Calculated properties

With HSE06+SOC, we obtain for the In0.0625Al0.5625Ga0.375As/Ge0.90625Si0.09375 heterojunction on Ge(110) (remark: this method failed a lab check: barrier for electrons) a conduction band offset ΔE_c (positive if lower in In0.0625Al0.5625Ga0.375As) of -0.233 eV.
With a dielectric-dependent hybrid+SOC, we obtain for AgNbO3/KTa0.25Sb0.75O3 on SrTiO3(001) (remark: this method failed a lab check: barrier for electrons) a conduction band offset ΔE_c (positive if lower in AgNbO3) of -0.038 eV.
With HSE06+SOC, we obtain for GaAs/Ge on GaAs(110) (remark: this method failed a lab check: barrier for electrons) a conduction band offset ΔE_c (positive if lower in GaAs) of -0.011 eV. When the interface of Ge with GaAs is measured, the conduction band offset is 0.268 eV (GaAs's edge is the higher, 300 K).
Calculations on the CdSe0.4375S0.5625/ZnTe0.4375Se0.5625 heterojunction on InP(001) with HSE06+SOC yield a conduction band offset ΔE_c (positive if lower in CdSe0.4375S0.5625) of 0.928 eV, a valence band offset ΔE_v (positive if lower in ZnTe0.4375Se0.5625) of -0.740 eV, a calculated band gap of CdSe0.4375S0.5625 of 1.697 eV and a calculated band gap of ZnTe0.4375Se0.5625 of 1.885 eV.
Calculations on the Cd0.9375Mg0.0625Se0.25Te0.75/MgTe heterojunction on CdTe(001) with HSE06+SOC yield a conduction band offset ΔE_c (positive if lower in Cd0.9375Mg0.0625Se0.25Te0.75) of 1.207 eV, a valence band offset ΔE_v (positive if lower in MgTe) of 0.555 eV, a calculated band gap of Cd0.9375Mg0.0625Se0.25Te0.75 of 1.173 eV and a calculated band gap of MgTe of 2.935 eV.
Calculations on the Mg0.1875Cd0.8125Se/CdTe0.375S0.625 heterojunction on GaSb(001) with HSE06+SOC yield a conduction band offset ΔE_c (positive if lower in Mg0.1875Cd0.8125Se) of 0.013 eV, a valence band offset ΔE_v (positive if lower in CdTe0.375S0.625) of -0.440 eV, a calculated band gap of Mg0.1875Cd0.8125Se of 1.724 eV and a calculated band gap of CdTe0.375S0.625 of 1.297 eV.
Calculations on the In0.875Al0.125P0.25Sb0.75/MgTe0.75Se0.25 heterojunction on CdSe0.5625Te0.4375(110) with HSE06+SOC (remark: this method failed a lab check: barrier for electrons) yield a conduction band offset ΔE_c (positive if lower in In0.875Al0.125P0.25Sb0.75) of 0.992 eV.
With HSE06+SOC, we obtain for the CdSe0.625S0.375/AlSb heterojunction on InAs(110) (remark: this method failed a lab check: barrier for electrons) a conduction band offset ΔE_c (positive if lower in CdSe0.625S0.375) of 1.235 eV.
Calculations on the InP/Ga0.625In0.375As heterojunction on InP(110) with HSE06+SOC yield a conduction band offset ΔE_c (positive if lower in InP) of -0.325 eV, a valence band offset ΔE_v (positive if lower in Ga0.625In0.375As) of -0.485 eV, a calculated band gap of InP of 1.384 eV and a calculated band gap of Ga0.625In0.375As of 0.575 eV.
With HSE06+SOC, we obtain for the In0.125Al0.1875Ga0.6875N/GaN heterojunction on GaN(10−10) a conduction band offset ΔE_c (positive if lower in In0.125Al0.1875Ga0.6875N) of 0.128 eV, a calculated band gap of In0.125Al0.1875Ga0.6875N of 3.024 eV and a calculated band gap of GaN of 3.222 eV.
With a dielectric-dependent hybrid+SOC, we obtain for the KSbO3/NaNbO3 heterojunction on NaNbO3(001) (remark: this method failed a lab check: barrier for electrons) a conduction band offset ΔE_c (positive if lower in KSbO3) of 2.184 eV.
Calculations on the InP/InP0.5As0.5 heterojunction on InP(110) with HSE06+SOC yield a conduction band offset ΔE_c (positive if lower in InP) of -0.181 eV, a valence band offset ΔE_v (positive if lower in InP0.5As0.5) of -0.343 eV, a calculated band gap of InP of 1.384 eV and a calculated band gap of InP0.5As0.5 of 0.860 eV.